First-principles data

Crystal, Symmetry, Functional, Result
Cs4CaMg3F12, R-3m, r2SCAN, m*_DOS (electrons) 0.46 m_e; effective DOS N_c (T = 300 K) 7.8e+18 cm⁻³; energy separation to the next conduction band 1.18 eV; m_h 26 m_e; valence band DOS mass 20 m_e; effective density of states in the valence band at 300 K 2.2e+21 cm⁻³
Fr₅AgO₂Te, #123, r2SCAN+rVV10, m*_DOS (electrons) 0.42 m_e; effective DOS N_c (T = 300 K) 6.9e+18 cm⁻³; energy separation to the next conduction band 1.29 eV; m_h 1.8 m_e; valence band DOS mass 7.5 m_e; effective density of states in the valence band at 300 K 5.2e+20 cm⁻³
Bi2MnGeS6, R3, r2SCAN, m*_DOS (electrons) 2.4 m_e; effective DOS N_c (T = 300 K) 9.3e+19 cm⁻³; ΔE to next CB (same spin) 0.20 eV; m_h 1.1 m_e; valence band DOS mass 2.1 m_e; effective density of states in the valence band at 300 K 7.6e+19 cm⁻³
potassium sodium copper hydride KNa₂CuH₄, #82, r2SCAN, m*_DOS (electrons) 1.3 m_e; effective DOS N_c (T = 300 K) 3.9e+19 cm⁻³; energy separation to the next conduction band 1.40 eV; m_h 1.5 m_e; valence band DOS mass 2.8 m_e; effective density of states in the valence band at 300 K 1.1e+20 cm⁻³
CuSeO₄, #11, r2SCAN, m*_DOS (electrons) 16 m_e; effective DOS N_c (T = 300 K) 1.5e+21 cm⁻³; ΔE to next CB (same spin) 0.00 eV; m_h 3.4 m_e; valence band DOS mass 3.3 m_e; effective density of states in the valence band at 300 K 1.5e+20 cm⁻³
C3H5N3O8, Cmc21, r2SCAN+rVV10, m*_DOS (electrons) 14 m_e; effective DOS N_c (T = 300 K) 1.3e+21 cm⁻³; energy separation to the next conduction band 0.00 eV; m_h 12 m_e; valence band DOS mass 17 m_e; effective density of states in the valence band at 300 K 1.7e+21 cm⁻³
barium cobalt niobium oxide Ba₄CoNbO₈, #65, r2SCAN+U, m*_DOS (electrons) 20 m_e; effective DOS N_c (T = 300 K) 2.2e+21 cm⁻³; ΔE to next CB (same spin) 0.00 eV; m_h 4.3 m_e; valence band DOS mass 3.8 m_e; effective density of states in the valence band at 300 K 1.9e+20 cm⁻³
ErCrO3, Pnma, r2SCAN+U, m*_DOS (electrons) 4.0 m_e; effective DOS N_c (T = 300 K) 2e+20 cm⁻³; ΔE to next CB (same spin) 0.00 eV; m_h 3.8 m_e; valence band DOS mass 8.3 m_e; effective density of states in the valence band at 300 K 6e+20 cm⁻³
ErTmAg2Te4, Cmm2, r2SCAN+rVV10, m*_DOS (electrons) 0.83 m_e; effective DOS N_c (T = 300 K) 1.9e+19 cm⁻³; energy separation to the next conduction band 0.05 eV; m_h 0.42 m_e; valence band DOS mass 0.41 m_e; effective density of states in the valence band at 300 K 6.7e+18 cm⁻³
cesium rubidium phosphide CsRbP₃, #69, r2SCAN+rVV10, m*_DOS (electrons) 1.2 m_e; effective DOS N_c (T = 300 K) 3.3e+19 cm⁻³; energy separation to the next conduction band 0.27 eV; m_h 0.84 m_e; valence band DOS mass 0.86 m_e; effective density of states in the valence band at 300 K 2e+19 cm⁻³
La9Sb16Br3, P63/m, r2SCAN+rVV10, m*_DOS (electrons) 1.3 m_e; effective DOS N_c (T = 300 K) 3.8e+19 cm⁻³; energy separation to the next conduction band 0.00 eV; m_h 1.0 m_e; valence band DOS mass 2.1 m_e; effective density of states in the valence band at 300 K 7.4e+19 cm⁻³
potassium thallium chromium fluoride KTl₂CrF₆, #225, r2SCAN+U, m*_DOS (electrons) 0.76 m_e; effective DOS N_c (T = 300 K) 1.7e+19 cm⁻³; ΔE to next CB (same spin) 0.88 eV; opposite-spin CB edge relative to the overall CB minimum 0.15 eV; m_h 12 m_e; valence band DOS mass 22 m_e